First-principles data

At the r2SCAN+rVV10 level, the reaction PH3(g) → PH2* + H* (dissociative adsorption; PH2 goes to the Ga atom and H to the Bi atom) at two bonded surface atoms (bare Ga and bare Bi) on GaAs(110) surface without adsorbates (lateral cell area of 1.35 nm²) shows a P–Ga distance for the bond formed in the reaction, in the product of 2.34 Å and a H–Bi distance for the bond formed in the reaction, in the product of 1.85 Å.